tetragonal AgAuZr$_{4}$ [P4/mmm] was studied in HSE06, where its calculated energy gap equals 0.00 eV.